Computed values

According to TM, W$_{3}$SnSe$_{4}$Te$_{4}$ (Pmm2) has a density of states within about 0.4 eV of the Fermi level of 0.289 states/eV per atom.